Computed values

| crystal | space group | case | functional | remark | result |
|---|---|---|---|---|---|
| Ti3Ir2NiGa3 | P-62m | (10-10) facet, 18.4 Å film | HSE | - | density of states within about 0.2 eV of the Fermi level 0.241 states/eV per atom |
| NbW3 | Fm-3m | (110) facet, 6.7 Å film | MS-PBEl | doubtful: it includes the strain energy of another functional's geometry | surface energy 3.37 J/m2 |
| BaScAuTe3 | P21/m | - | PET-OMAD-S (machine-learned potential) | - | lowest optical phonon at the zone centre (negative if imaginary) 30.02 cm⁻¹ |
| Sr2LaCu9 | C2/m | - | r2SCAN+SOC | - | density of states within about 0.4 eV of the Fermi level 0.505 states/eV per atom |
| Pd5AgP | P4/mmm | - | r2SCAN+SOC | - | density of states within about 0.4 eV of the Fermi level 0.474 states/eV per atom |
| ZrPdSi | Pnma | yttrium-on-zirconium substitution (Y(Zr)), 1 in 8 | r²SCAN | - | lattice constant a 6.673 Å; lattice constant b 3.919 Å; lattice constant c 7.647 Å; mean distance from the doped site to its 15 nearest neighbours 3.109 Å; change in volume per atom 1.537 % |
| TiMo6 | Fmmm | - | PET-OMat-S (machine-learned potential) | - | volume 15.8 Å³/atom |
| Fe2P2O7 | C2/m | - | GGA-PBEsol | - | largest spin moment on one atom 3.602 μB |
| MnFeCoPd | P4mm | - | BLYP | - | net moment 1.69 μB/atom |
| InSiTe3 | P-31m | - | MS0 | - | calculated widest gap near the Fermi level 0.607 eV; calculated gap between filled and empty levels 0.607 eV |
| LuPb2 | I4/mmm | (110) facet, 10.9 Å film | r²SCAN | - | density of states within about 0.2 eV of the Fermi level 0.829 states/eV per atom |
| UIr2Ge2 | P4/nmm | (100) facet, 8.3 Å film | GGA-PBEsol | not the ground state | net moment 0.32 μB/atom |
| MgPb2S2Se | P-3m1 | - | SevenNet-l3i5 (machine-learned potential) | - | energy of formation -0.78 eV/atom |
| Ta2GaC MAX phase | - | lead-on-tantalum substitution (Pb(Ta)), 1 in 16 | GGA-PBEsol | - | density of states within about 0.4 eV of the Fermi level 0.377 states/eV per atom |
| monoclinic barium orthotitanate | - | - | HISS | - | calculated widest gap near the Fermi level 6.510 eV; calculated gap between filled and empty levels 6.510 eV |
| Pb2CdTe3 | P-3m1 | - | N12-SX | - | calculated band gap 0.51 eV |